DFT results

an adatom of Pt on free-standing monolayer 1T-HfSe2
functional: DFT-HSE06
remark: such sites, shapes and spins missed their lab check
Pt height above the top atomic layer in charge state +1: 0.36 Å
Bader charge of the Pt atom in charge state +1: -0.45 e
net spin magnetic moment (q = 0): 0.0 μ_B
nearest-neighbour Pt–Se distance in charge state 0: 2.44 Å
Pt height above the top atomic layer in charge state 0: 0.37 Å
Bader charge of the Pt atom in charge state 0: -0.49 e